Computed values

[HSE06] Zr6C5O [C2/m], (010) surface, 14.8 Å film: workfunction = 3.38 eV
[HSE06] Y6PdBi2 [P-62m], (10-10) face, t_film = 14.5 Å: workfunction = 2.88 eV
[GFN1-xTB (tight binding)] Ge3Si [Pmma], aluminum-for-germanium substitution (site 3 of 3), site fraction 1/24: calculated E_gap (HOMO-LUMO) = 0.000 eV
[PBEsol] Cd3HgS3Te [Pmm2]: formation energy from the elements = -0.47 eV/atom
[HISS] Cs3K2AuAs2 [R-3m], (11-20) face, t_film = 6.0 Å (remark: doubtful: the result may have an error that comes from the set-up or the analysis): conduction band minimum below the vacuum level = 1.11 eV
[r2SCAN] CoZnSn, (100)-oriented film, approximately 10 Å thick, indexed in the unit cell of the ordered structure: workfunction = 4.56 eV
[HSE06] HfTiSe4 [Imma], (110) face, t_film = 12.9 Å: ionisation energy = 5.86 eV
[r2SCAN+D3(BJ)] TeS [P2_12_12_1], neutral vacancy on the sulfur sublattice (site 1 of 2), 32-atom cell, S-rich growth conditions: ΔEf = 0.43 eV
[r2SCAN] Cu2InAlSe4 [I-42m], (100) surface, 14.2 Å film: ionisation energy = 4.76 eV
[HSE06] Bi2SO6 [C2/c], selenium-for-sulfur substitution, site fraction 1/4: calculated max. energy gap near EF = 3.936 eV, calculated E_gap (HOMO-LUMO) = 3.936 eV
[r2SCAN-L] BaSrCrNbO6 [F-43m] (remark: not the ground state): formation energy from the elements = -2.98 eV/atom
[EAM (force field)] WAu3 [Fm-3m]: V/N = 17.4 Å^3/atom
[HSE06] Ti4N3 [I4/mmm], neutral N vacancy (site 1 of 2), 35-atom cell, Ti-rich (remark: doubtful: it includes the strain energy of another functional's geometry): ΔEf = 0.21 eV
[PBEsol] MgZn2NiO4 [Cmmm]: Voigt-Reuss-Hill Poisson ratio ν_VRH = 0.302, isotropic aggregate VP = 6.995 km/s, vt (polycrystal) = 3.723 km/s, Debye temperature from elastic wave velocities = 586.4 K
[HSEsol] CaSbO4 [P-1], (110) face, t_film = 11.4 Å: conduction band minimum below the vacuum level = 3.17 eV
[CAM-B3LYP] B4P2AsSb [Pmm2], neutral vacancy on the boron sublattice (next to 2 As and 2 P), cell size N_atoms = 32: calculated E_gap (HOMO-LUMO) = 0.000 eV
[PBEsol] Cd2BiSbAs2O10 [P1]: strong-absorption onset (α = 10 μm⁻¹) = 3.550 eV, optical reflectance for 589 nm light = 15.95 %, n(589 nm) = 2.330, extinction coefficient k at 589 nm = 0.000, n(193 nm) = 1.840, extinction coefficient k at 193 nm = 1.135
[r2SCAN+SOC] CdZn5Te6 [P3m1], neutral zinc interstitial, vs. pure elements, 36 atoms/cell (remark: doubtful: it includes the strain energy of another functional's geometry): ΔEf = 2.02 eV
[SCAN] LaAuN [P4/nmm]: electronic DOS in a window of about ±0.4 eV centered on the Fermi energy = 0.301 states/eV per atom
[r2SCAN+D3(BJ)] ScBiSb2Se6 [Cm], isolated sheet, 2 monolayers (remark: doubtful): conduction band minimum below the vacuum level = 4.35 eV
[PBEsol] SrRuIrGa2 [I-4m2], (100) surface, 10.6 Å film: surface energy γ = 1.57 J/m²
[HSE06] LiNbO3-type ZnSnO3 [R3c], calcium-for-tin substitution, site fraction 1/8: calculated max. energy gap near EF = 2.293 eV, calculated E_gap (HOMO-LUMO) = 0.748 eV, M_tot per cell = 2 μ_B, largest local magnetic moment (spin contribution) = 0.319 μ_B [expt.: undoped ZnSnO3 (R3c): band gap 3.4 eV]
[PBEsol] Cu2HfP2 [P-3m1], tantalum-for-hafnium substitution, site fraction 1/6: substitution energy E_sub = 1.91 eV
[HSE06] YbRu2Si2 [I4/mmm], neutral vacancy on the ytterbium sublattice, cell size N_atoms = 25: electronic DOS in a window of about ±0.4 eV centered on the Fermi energy = 0.653 states/eV per atom